Simulation summary

Formula  Space group  Theory  V/N [Å³/atom]
ordered Si0.5Ge0.5  P63/mmc  GFN1-xTB (tight binding)  18.6